DFT results

Calculations on the vacancy–H complex (v_Al–Hᵢ) in sapphire (aluminium oxide) (most stable configuration of each charge state) with HSEsol (remark: the spin is unsure; the supercell may bias an open shell's anisotropy; not checked against measurements) yield a P_min (q = 0), lowest principal value of the elastic dipole tensor Pij (P > 0 for expansion) of 0.9 eV, a P2 (q = 0), elastic dipole tensor eigenvalue with P1 ≤ P2 ≤ P3 (positive for expansion) of 5.0 eV and a highest principal component of the elastic dipole tensor, P_max (charge state 0, positive for expansion of the host) of 9.0 eV.
Calculations on Sb substituting for Cu (SbCu) in theta-copper dialuminide (I4/mcm) with r²SCAN (remark: not checked against measurements) yield a P_min, lowest principal value of the elastic dipole tensor Pij (P > 0 for expansion) of 12.5 eV, a second-largest principal component of the elastic dipole tensor (positive if the defect expands the lattice) of 12.5 eV and a largest principal value of the elastic dipole tensor (positive for lattice expansion) of 21.1 eV.
Calculations on As on Si's site next to F on C's site in 4H-SiC (P63mc) (in its lowest form at each charge) with r²SCAN (remark: not checked against measurements) yield a P_min (q = 0), lowest principal value of the elastic dipole tensor Pij (P > 0 for expansion) of -5.8 eV, a P2 (q = 0), elastic dipole tensor eigenvalue with P1 ≤ P2 ≤ P3 (positive for expansion) of 16.0 eV and a highest principal component of the elastic dipole tensor, P_max (charge state 0, positive for expansion of the host) of 28.8 eV.
With DD-r²SCAN, we obtain for Cl on O's site next to a vacancy of Zr in monoclinic ZrO2 (P21/c) (in its lowest form at each charge) (remark: not checked against measurements) a lowest eigenvalue of the elastic dipole tensor in charge state -1, with the Fermi level at the VBM (positive for lattice expansion) of -2.6 eV, a median eigenvalue of Pij for q = -1 and EF = Ev (positive = lattice expansion) of 3.2 eV and a maximum principal elastic dipole, charge -1, EF − E_VBM = 0 (positive for expansion) of 7.8 eV.
Calculations on Ag substituting for Sn (AgSn) in rutile stannic oxide (P4₂/mnm) (most stable configuration of each charge state) with HSE06 (remark: the supercell may bias an open shell's anisotropy; not checked against measurements) yield a P_min (q = 0), lowest principal value of the elastic dipole tensor Pij (P > 0 for expansion) of -4.3 eV, a P2 (q = 0), elastic dipole tensor eigenvalue with P1 ≤ P2 ≤ P3 (positive for expansion) of -2.1 eV and a highest principal component of the elastic dipole tensor, P_max (charge state 0, positive for expansion of the host) of 4.0 eV.
Calculations on Hf substituting for Zn (HfZn) in zinc(II) oxide (most stable configuration of each charge state) with HSE06 (remark: not checked against measurements) yield a lowest eigenvalue of the elastic dipole tensor in charge state +2, with the Fermi level at the VBM (positive for lattice expansion) of 7.7 eV, a median eigenvalue of Pij for q = +2 and EF = Ev (positive = lattice expansion) of 13.0 eV and a maximum principal elastic dipole, charge +2, EF − E_VBM = 0 (positive for expansion) of 13.0 eV.
With r²SCAN, we obtain for the B–N complex (BC–NC) in carbon (Fd3̄m) (most stable configuration of each charge state) a lowest eigenvalue of the elastic dipole tensor in charge state -1, with the Fermi level at the VBM (positive for lattice expansion) of 1.3 eV, a median eigenvalue of Pij for q = -1 and EF = Ev (positive = lattice expansion) of 1.4 eV and a maximum principal elastic dipole, charge -1, EF − E_VBM = 0 (positive for expansion) of 23.9 eV.
Calculations on Cu on In's site in bixbyite In2O3 (Ia-3) (in its lowest form at each charge) with DD-r²SCAN (remark: the supercell may bias an open shell's anisotropy; not checked against measurements) yield a P_min (q = 0), lowest principal value of the elastic dipole tensor Pij (P > 0 for expansion) of -10.9 eV, a P2 (q = 0), elastic dipole tensor eigenvalue with P1 ≤ P2 ≤ P3 (positive for expansion) of -10.9 eV and a highest principal component of the elastic dipole tensor, P_max (charge state 0, positive for expansion of the host) of -8.8 eV.
Calculations on Hg substituting for Al (HgAl) in aluminum nitride (most stable configuration of each charge state) with DD-r²SCAN (remark: not checked against measurements) yield a P_min (q = 0), lowest principal value of the elastic dipole tensor Pij (P > 0 for expansion) of 12.8 eV, a P2 (q = 0), elastic dipole tensor eigenvalue with P1 ≤ P2 ≤ P3 (positive for expansion) of 16.8 eV and a highest principal component of the elastic dipole tensor, P_max (charge state 0, positive for expansion of the host) of 16.8 eV.
With r²SCAN, we obtain for the As–B complex (AsSi–BSi) in silicon (most stable configuration of each charge state) a P_min (q = 0), lowest principal value of the elastic dipole tensor Pij (P > 0 for expansion) of -9.5 eV, a P2 (q = 0), elastic dipole tensor eigenvalue with P1 ≤ P2 ≤ P3 (positive for expansion) of -9.5 eV and a highest principal component of the elastic dipole tensor, P_max (charge state 0, positive for expansion of the host) of -8.6 eV.
Calculations on N on O's site next to interstitial H in hexagonal La2O3 (P-3m1) (in its lowest form at each charge) with HSE06 (remark: the pair may not be bound; not checked against measurements) yield a lowest eigenvalue of the elastic dipole tensor in charge state -2, with the Fermi level at the VBM (positive for lattice expansion) of 4.2 eV, a median eigenvalue of Pij for q = -2 and EF = Ev (positive = lattice expansion) of 8.8 eV and a maximum principal elastic dipole, charge -2, EF − E_VBM = 0 (positive for expansion) of 8.8 eV.
With r²SCAN, we obtain for the B–O complex (BSi–ON) in β-silicon nitride (most stable configuration of each charge state) (remark: the pair may not be bound; not checked against measurements) a lowest eigenvalue of the elastic dipole tensor in charge state -2, with the Fermi level at the VBM (positive for lattice expansion) of -16.7 eV, a median eigenvalue of Pij for q = -2 and EF = Ev (positive = lattice expansion) of -11.9 eV and a maximum principal elastic dipole, charge -2, EF − E_VBM = 0 (positive for expansion) of 8.4 eV.